Calculated properties

| compound | system | functional | remark | nuclear quadrupole interaction constant C_Q(¹¹⁵In) [MHz] |
|---|---|---|---|---|
| amorphous In-Zn-O with In:Zn = 1:1 | In atom (bonded to 5 O; 2.09 Å from the defect) at an O vacancy (charge +2; the missing O was bonded to 2 In and 1 Zn; nearest metals In at 2.1 Å, Zn at 2.2 Å, In at 2.3 Å, Zn at 2.9 Å and In at 2.9 Å) | LAK on r2SCAN geometries | such values missed their lab check, which had only other elements; a learned potential made the glass; the sign means little, as η is near 1 | 253 |